r²SCAN+U run on Y2V2Si3O12 (I41/acd) finished: V/N = 11.3 Å^3/atom
r²SCAN run on In2W6N9 (P-62m) finished: V/N = 14.0 Å^3/atom